DFT results

Crystal & Symmetry & System & Theory & Result \\
\hline
trigonal Ti$_{2}$Si$_{2}$MoC$_{5}$ & P3m1, #156 & Hf atom occupying a Ti lattice site (site 1 of 2), sublattice concentration 1/8 & rMS-RPBEl & DOS within ~0.4 eV of E$_{F}$ 0.301 states/eV per atom \\
PtAg2Cu4 & R3m & - & DFT (PBEsol) & mean atomic volume 14 Å³ per atom \\